Computed values

RPBE//rev-vdW-DF2 run on the reaction HCHO* → HCO* + H* on Ru(0001) precovered with 1.9 chd per nm², 1.59 nm² cell, chd: 1,3-cyclohexadiene finished: activation barrier from the adsorbed reactant = 0.05 eV
RPBE//rev-vdW-DF2 run on the reaction H2O2* → 2 OH* on Ir(111) precovered with 1.9 (EtCp) per nm², 1.61 nm² cell (remark: the reactant is unbound in this method, so this means little) finished: activation barrier from the adsorbed reactant = 0.06 eV
RPBE//rev-vdW-DF2 run on the reaction BCl* → B* + Cl* on Rh(100) (remark: the saddle has no imaginary mode on a rigid slab) finished: activation barrier from the adsorbed reactant = 0.43 eV
r2SCAN+rVV10//rev-vdW-DF2 run on dissociation of adsorbed CH2NH into adsorbed CHNH and H on the Al/Ru-terminated RuAl(110) surface (remark: the same calculation in rev-vdW-DF2 missed its lab check; the slab's lower magnetic state isn't used) finished: activation barrier from the adsorbed reactant = 0.03 eV, energy of the transition state relative to the gas-phase reactant = -2.16 eV
optB88-vdW//rev-vdW-DF2 run on elementary step MoO2Cl* → MoOCl* + O* on the O-precovered (8.9 per nm²) Si-terminated Mo3Si(110) surface, cell cross-section 1.35 nm^2 (remark: the same calculation in rev-vdW-DF2 missed its lab check on clean surfaces' barriers; the surface itself rearranges; the layer rearranges into a higher form than its reference, and a lower one may exist; the layer has a lower arrangement that the search missed; the barrier may be far too high, as the path may not begin at the reactant's lowest pose) finished: activation barrier from the adsorbed reactant = 0.64 eV
RPBE//rev-vdW-DF2 run on reaction Hf(NH2)Cp2Cl* → Hf(NH2)Cp2* + Cl* on Hf/N-terminated HfN(100) finished: activation barrier from the adsorbed reactant = 0.30 eV
RPBE//rev-vdW-DF2 run on dissociation of adsorbed MoO2Br2 into adsorbed MoOBr2 and O on Al-precovered Mo(321) (5.4 Al atoms per nm²), cell cross-section 1.11 nm^2 (remark: it may split as it lands) finished: activation barrier from the adsorbed reactant = 0.29 eV
optB88-vdW//rev-vdW-DF2 run on the reaction Si3H8* → SiH3SiHSiH3* + H* on Si-terminated CoSi2(111) precovered with 3.6 CO per nm², 1.12 nm² cell (remark: the same calculation in rev-vdW-DF2 missed its lab check on clean surfaces' barriers) finished: activation barrier from the adsorbed reactant = 0.59 eV
rev-vdW-DF2 run on the reaction CH2NH2* → CHNH2* + H* on Al-terminated Ni2Al3(10-11) (remark: this method missed its lab check) finished: activation barrier from the adsorbed reactant = 1.60 eV
RPBE//rev-vdW-DF2 run on the reaction Al(N(CH3)2)3* → Al(N(CH3)2)2* + N(CH3)2* on Al-terminated θ-CuAl2(001) precovered with 2.2 Me-amd per nm², 1.83 nm² cell, Me-amd: N,N'-dimethylacetamidinate (remark: the layer rearranges into a higher form than its reference, and a lower one may exist; the layer has a lower arrangement that the search missed; the reactant is unbound in this method, so this means little) finished: activation barrier from the adsorbed reactant = 1.24 eV
optB88-vdW//rev-vdW-DF2 run on the reaction CH4* → CH3* + H* on Ni/Si-terminated NiSi(111) precovered with 5.2 CH3 per nm², 1.16 nm² cell (remark: the same calculation in rev-vdW-DF2 missed its lab check on clean surfaces' barriers) finished: activation barrier from the adsorbed reactant = 1.76 eV, reverse activation barrier from the separately adsorbed products = 0.73 eV, energy of the transition state relative to the gas-phase reactant = 1.53 eV, energy of the transition state less that on the clean surface, both relative to the gas = 0.40 eV
RPBE//rev-vdW-DF2 run on reaction Si2H6* → 2 SiH3* on Ni-terminated δ-Ni2Si(100) (axes b < a < c) precovered with 5.7 CO per nm², cell cross-section 1.05 nm^2 (remark: an adsorbate has partly split; it may split as it lands; the layer rearranges into a higher form than its reference, and a lower one may exist) finished: activation barrier from the adsorbed reactant = 0.40 eV
r2SCAN+rVV10//rev-vdW-DF2 run on reaction Al(N(CH3)2)* → Al* + N(CH3)2* on Al-terminated D023-ZrAl3(110) (remark: the same calculation in rev-vdW-DF2 missed its lab check; the barrier may be too low, as DFT didn't follow the whole path) finished: activation barrier from the adsorbed reactant = 0.76 eV
optB88-vdW//rev-vdW-DF2 run on reaction TiCpCl3* → TiCpCl2* + Cl* on Al-terminated γ-TiAl(110) precovered with 17.5 Al per nm², cell cross-section 1.37 nm^2 (remark: the same calculation in rev-vdW-DF2 missed its lab check on clean surfaces' barriers; an adsorbed state may be short-lived) finished: activation barrier from the adsorbed reactant = 0.07 eV
r2SCAN+rVV10//rev-vdW-DF2 run on the reaction Al(CH3CH(CH2)CH3)2(Cp)* → Al(CH3CH(CH2)CH3)2* + (Cp)* on Al/Co-terminated CoAl(110) (remark: the same calculation in rev-vdW-DF2 missed its lab check; an adsorbate's ring lies on the surface, and has nearly left its metal; the energy of spin polarization is rev-vdW-DF2's; the barrier may be too low, as DFT didn't follow the whole path; the slab's lower magnetic state isn't used) finished: activation barrier from the adsorbed reactant = 0.76 eV
r2SCAN+rVV10//rev-vdW-DF2 run on dissociation of SiH2F* into SiHF* and H* on the Si-terminated HfSi(210) surface (lattice parameters b < c < a) (remark: the same calculation in rev-vdW-DF2 missed its lab check) finished: activation barrier from the adsorbed reactant = 0.32 eV